First-principles data

r²SCAN+SOC run on CaBe2As2 [P-3m1, No. 164], holes (remark: The undoped crystal's own electrons and holes change the coefficient by 10 μV/K or more up to 10¹⁸ per cm³ at 900 K, and the second set's often at heavier doping and lower temperature too. Those values hang on the gap, and on giving electrons and holes the same relaxation time. r2SCAN usually makes a gap too narrow. HSE06 gives these bands a gap of 1.14 eV) finished: highest power factor over relaxation time (300 K) = 3.8 ×10¹⁰ W/(m K² s), highest power factor over relaxation time (600 K) = 13 ×10¹⁰ W/(m K² s), highest power factor over relaxation time (900 K) = 25 ×10¹⁰ W/(m K² s)
r²SCAN+SOC run on calcium fluorosilicate [Fm-3m, No. 225], electron transport finished: highest power factor over relaxation time (300 K) = 3.4 ×10¹⁰ W/(m K² s), highest power factor over relaxation time (600 K) = 9.4 ×10¹⁰ W/(m K² s), highest power factor over relaxation time (900 K) = 17 ×10¹⁰ W/(m K² s)